DFT results

Calculations on the reaction AlMe3 → C3H8Al* + H* (by C-H scission; AlMe3 = trimethylaluminium) on bare W(110) (1.13 nm² cell) with RPBE//r²SCAN+rVV10 (remark: r2SCAN+rVV10 missed its lab check on barriers; a lower path may exist) yield an energy barrier with respect to the adsorbed state of 0.50 eV and a transition-state energy relative to the separated reactants of -0.04 eV.
With rev-vdW-DF2, we obtain for one Sn atom in Mo(100) (substitutional site, top surface layer) a Sn height above the topmost atoms of the clean surface of 0.45 Å, a displacement Δr of Sn from its nominal lattice site of 0.50 Å, a nearest Sn–Mo separation of 2.95 Å, a Bader effective charge of Sn of -0.18 e and a Δr_max (host atoms) of 0.22 Å.
Calculations on a gold film strained to the in-plane lattice constant of monolayer MoS₂ (3-ML overlayer) with r²SCAN+rVV10 yield a surface work function of 4.84 eV, a minimum interatomic distance between the first monolayer and substrate S of 2.42 Å, an average Bader charge of the first-layer atoms of 0.03 e, an absolute Hirshfeld spin moment per atom of the top layer of 0.00 Bohr magnetons and a top-layer εd relative to EF of -3.44 eV.
Calculations on the gas-phase dissociative ionization e⁻ + Rh(MeCp)(C2H4) → Rh(MeCp) + C2H4⁺ + 2 e⁻ with B2GP-PLYP-D3(BJ)//ωB97X-D3(BJ) (remark: not checked against measurements) yield a thermochemical onset at 0 K of 12.55 eV.